{"formula": "Pd-site Hf in amorphous Pd80Si20", "case": "averaged over sites", "xc": "RPBE on r²SCAN geometries", "remark": "the same calculation in r2SCAN missed its lab check; a learned potential made the glass; some hops differ from the host atom's; sites were chosen for an easy hop of the host's atom", "activation energy of the vacancy hop relative to Pd's own (barrier difference less binding) [eV]": 0.12}